First-principles data

Formula & Symmetry & Functional & Mean energy of a set of vacancies [eV] \\
\hline
CaNi3Ga2 & P6/mmm & r²SCAN & 1.26 \\